- Cu2ZnGeTe2S2 (C2): r2SCAN+rVV10 volume 22 Å³/atom
- Sc₄TaN₅ (Immm): DFT-r2SCAN density 6.47 g/cm³, energy above competing phases 37 meV/atom, cohesive energy 6.83 eV/atom, states at Fermi level 0.17 per eV per atom
- SrLa₂Bi₂Mg₃O₁₂ (P1): r2SCANh volume 13 Å³/atom
- Nb₂Ni₅ (Ibam): DFT-r2SCAN ratio of the second-greatest to the greatest of the three principal plasma energies 0.72, share of sunlight that a flat surface absorbs 37 %, transmittance of daylight through a film 10 nm thick 12 %, plasmonic quality −ε1/ε2 at 633 nm 0.00, reflectance at 633 nm 61 %, contrast of the reflectance between polarisations at 633 nm 7 points